Calculated properties

[DFT (r2SCAN)] Σ5 (310)[001] symmetric tilt grain boundary in bcc Mo, pulled along its normal at 0 K with the lateral lattice held, 52-site bicrystal 5.2 Å across at its narrowest with boundaries 13 Å apart, 520 eV cutoff: mean lateral stress (at the highest normal stress, tension positive) = 16.6 GPa, shear stress on the boundary plane (at the highest normal stress) = 0.0 GPa